{"compound": "AgNiCo₂(110) slab", "space_group": "P4mm, No. 99", "system": "d_slab = 7.3 Å", "method": "AM05", "electron work function [eV]": 4.32}